DFT results

r²SCAN gives O5RuW in Amm2 (biaxial ε∥ = -1.5%, (100) plane) a calculated VBM–CBM gap of 0.00 eV. GGA-PBEsol predicts that wurtzite germanium carbide (input structure: wurtzite (B4)) has a calculated VBM–CBM gap of 2.27 eV. GGA-PBEsol gives Co3Fe4Ni in Cmmm a calculated VBM–CBM gap of 0.00 eV. GW (G0W0 from PBE) predicts that antifluorite sodium selenide (-1% strain applied along the [001] axis) has a calculated VBM–CBM gap of 3.46 eV. r²SCAN+rVV10 gives MoSe4Sn in P3m1 (at p = 4 GPa) a calculated VBM–CBM gap of 0.00 eV. r²SCAN predicts that Cu2FeSnSe4 in I-42m has a calculated VBM–CBM gap of 0.00 eV. In the lab, Cu2FeSnSe4 (stannite, I-42m) shows an optical gap of 1.05 eV (approximate, film grown at 350 C, UV-visible spectrophotometry). GGA-PBEsol gives InAl3O6 in R3 (on the lattice of InGa3O6) a calculated VBM–CBM gap of 2.93 eV. optB88-vdW predicts that AlAsGa2P2 in P3m1 (at p = 2 GPa) has a calculated VBM–CBM gap of 1.55 eV. PW91 gives C4Mo3Si2Ti3 in P3m1 ((0001) in-plane biaxial strain of +1.6%, no out-of-plane cell relaxation) a calculated VBM–CBM gap of 0.00 eV. HSE06@PBE gives ordered Mg0.5Zn0.5Se0.5Te0.5 in P3m1 a calculated VBM–CBM gap of 2.54 eV. GW (G0W0 from PBE) gives ordered In0.25Ga0.25Sc0.5N in P-42m a calculated VBM–CBM gap of 2.34 eV. HSE06@PBE gives ordered ZnGe0.5Si0.5N2 in P21 (biaxial ε∥ = +0.5%, (001) plane) a calculated VBM–CBM gap of 4.29 eV.